Computed values

According to GGA-PBEsol, MnCd₃Se₄ in P4̄2m, No. 111 has an elastic stiffness coefficient c44 of 21.22 GPa, a frequency of the highest optical mode at Γ in the computed cell of 229.0 cm^-1, a largest local magnetic moment (spin contribution) of 4.196 μ_B, a ν_H of 0.371, a longitudinal wave speed c_L in a polycrystal of 3.651 km s⁻¹ and a transverse wave speed c_T in a polycrystalline solid of 1.651 km s⁻¹. At the GGA-PBEsol level, Ti3GaC in Pm-3m shows a frequency of the highest optical mode at Γ in the computed cell of 723.1 cm^-1, a ν_H of 0.237, a longitudinal wave speed c_L in a polycrystal of 7.579 km s⁻¹, a transverse wave speed c_T in a polycrystalline solid of 4.450 km s⁻¹ and a Debye temperature from elastic constants of 609.9 K. According to HSE, LaAu₂Ga₂ in I4/mmm, No. 139 has a formation energy from the elements of -0.72 eV/atom. At the GGA-PBEsol level, Hf₃RuIn₂ in P4/mmm, No. 123 shows an elastic stiffness coefficient c33 of 171.3 GPa, an elastic stiffness coefficient c44 of 34.89 GPa, a Drude plasma energy ħω_p averaged over directions of 3.575 eV, an ab-plane unscreened plasma frequency of 3.803 eV, a Drude ħω_p (c-axis component) of 3.066 eV and a directionally averaged resistivity–mean free path product of 14.93 10⁻¹⁶ Ω m². At the r²SCAN level, Ba₃SiO in Imma, No. 74 shows a unit cell dimension a of 7.564 angstrom, a lattice parameter b of 10.78 angstrom, a c of 7.573 angstrom, a crystal density of 4.908 g cm⁻³, an average nearest-neighbor distance ⟨d_NN⟩ of 2.834 angstrom and a distance from oxygen to the closest atom in its first coordination shell of 2.712 angstrom. At the HSE level, TaGaSeCl₄ in C2, No. 5 (uniaxial [100] strain of -3%, laterally clamped) shows a calculated bandgap energy of 2.37 eV. At the r²SCAN level, SrCoGa in P4/nmm, No. 129 shows an out-of-plane (c-axis) ρλ product of 34.82 10⁻¹⁶ Ω m². At the HSE06+SOC level, Gd₃Te₂Se in P3̄m1, No. 164 (remark: not the ground state) shows a calculated bandgap energy of 0.00 eV.